HSE06 gives Ra2AuP (R-3m) a theoretical Eg of 1.02 eV.
HSE06 predicts that NaLuW2O8 (C2/c) has a magnetization M of 0.00 Bohr magnetons per atom.
HSE06 gives BaPtO3 (Pm-3m) a magnetization M of 0.00 Bohr magnetons per atom.
r2SCAN gives BaAlBO4 (I-4) a density of 4.19 g/cc and an E_coh per atom of 6.28 eV atom⁻¹.
r2SCAN gives GdB2C2 (P4/mbm) a largest atomic magnetic moment of 6.97 Bohr magnetons, a spontaneous magnetization of 0.00 T, an absolute spin polarisation at the Fermi level of 0.0 % and an energy of the lowest non-ferromagnetic order relative to the ferromagnetic state of -6 meV per magnetic atom.
r2SCAN+rVV10 gives Tl2CoBr4 (P21/m) a density of 5.94 g/cc, a decomposition energy (negative if stable) of 3 meV per atom and an E_coh per atom of 3.05 eV atom⁻¹.
r2SCAN gives Ba3Al4Si2 (Cmcm) (no spin) an E_f of -0.41 eV atom⁻¹.
PBE gives TaMo2B2 (Pmmn) (no spin) a density of 11.01 g/cc, an E_coh per atom of 7.17 eV atom⁻¹ and a Fermi-level density of states of 0.48 per eV per atom.
r2SCAN predicts that Ca12Pt7 (Im-3) has an E_f of -0.70 eV atom⁻¹.
r2SCAN gives V2MoRuP4 (Pc) a largest atomic magnetic moment of 1.10 Bohr magnetons, a spontaneous magnetization of 0.00 T, an absolute spin polarisation at the Fermi level of 0.0 % and an energy of the lowest non-ferromagnetic order relative to the ferromagnetic state of -4.6 meV per magnetic atom.
r2SCAN gives Ni4Zn (I4/m) a density of 9.13 g/cc, a decomposition energy (negative if stable) of 19 meV per atom, an E_coh per atom of 4.10 eV atom⁻¹ and a Fermi-level density of states of 0.80 per eV per atom.
r2SCAN predicts that a (110) slab of LaIr2B2C (I4/mmm) has a surface energy σ of 1.72 J m-2.
PBE gives Sm3O4Br (P4/mmm) a V/N of 18.8 A^3/atom.
r2SCAN predicts that orthorhombic perovskite NaMnF3 has a maximum altermagnetic spin splitting of 0.01 eV, an average AM spin splitting of 0.002 eV and an energy of the lowest non-altermagnetic order relative to the lowest altermagnetic order of 12.8 meV per magnetic atom.
r2SCAN+U gives V3As4O15 (P1) (remark: the magnetic order is undecided) a largest atomic magnetic moment of 1.52 Bohr magnetons, a spontaneous magnetization of 0.04 T and an energy of the lowest non-ferromagnetic order relative to the ferromagnetic state of -8 meV per magnetic atom.
r2SCAN gives LiAl2SbO6 (R3) a V/N of 9.4 A^3/atom.
PBE gives SiO2 (C2) an E_f of -2.75 eV atom⁻¹. When SiO2 (α-quartz, P3121) is measured, the formation enthalpy is -910.4 kJ/mol (single crystal, 298 K).
r2SCAN predicts that CsAgF5 (P4/nmm) has an E_f of -1.67 eV atom⁻¹.
r2SCAN gives Eu2Ga3Si (P6/mmm) a G-modulus of 50 GPa and an elastic modulus (E) of 116 GPa.
PBE predicts that inverse perovskite LiBaF3 has a magnetization M of 0.00 Bohr magnetons per atom.
HSE06 gives CdVF4 (I41md) a theoretical Eg of 1.36 eV.
r2SCAN gives BiThO3F (P4/nmm) a V/N of 14.8 A^3/atom.
r2SCAN, harmonic predicts that BeB2O4 (Cc) has a minimum optical phonon frequency at q = 0 (r2SCAN, imaginary given as negative) of 229 cm^-1, a maximum Γ-point phonon frequency ω_max (r²SCAN, no non-analytic term correction) of 1235 cm^-1, a min. cell-doubling phonon freq. (r2SCAN, imaginary as negative) of 167 cm^-1, a largest-magnitude imaginary frequency in the r2SCAN phonon spectrum (shown as negative, 0 if none) of 0 cm^-1, a maximum phonon wavenumber at the r2SCAN level of 1314 cm^-1 and an average phonon frequency (r2SCAN) of 703 cm^-1.
r2SCAN gives UPt2GaSi (P4/nmm) a density of 13.40 g/cc, an E_coh per atom of 5.77 eV atom⁻¹ and a Fermi-level density of states of 0.852 per eV per atom.
r2SCAN predicts that RbAgHgTe2 (I-4m2) has a V/N of 32.8 A^3/atom.
r2SCAN gives CaLaNi2C4 (Amm2) an E_f of -0.30 eV atom⁻¹.
HSE06 gives BaLaMgTaO6 (I-4) a theoretical Eg of 5.62 eV.
r2SCAN+rVV10 predicts that CsFeSe2 (C2/c) has a magnetization M of 0.00 Bohr magnetons per atom.
r2SCAN+rVV10 gives V2(PO4)N (Fdd2) a magnetization M of 0.00 Bohr magnetons per atom.
r2SCAN gives Fe6PtAl (R-3m) a largest atomic magnetic moment of 2.97 Bohr magnetons, a spontaneous magnetization of 1.92 T, an absolute spin polarisation at the Fermi level of 37 % and an energy of the lowest non-ferromagnetic order relative to the ferromagnetic state of 214 meV per magnetic atom.
r2SCAN+rVV10 gives HoLuS3 (R3c) a V/N of 24.1 A^3/atom.
HSE06 gives TaOCl2 (Pmmn) a theoretical Eg of 1.82 eV.